{"compound": "ruthenium adatom on Ru(0001) with preadsorbed oxygen at an areal density of 9.8 O atoms/nm²", "system": "periodic surface cell of 1.02 square nanometres", "method": "rev-vdW-DF2", "remark": "the layer rearranges into a higher form than its reference, and a lower one may exist", "d_min(Ru_ads-Ru_surf) [Å]": 2.31}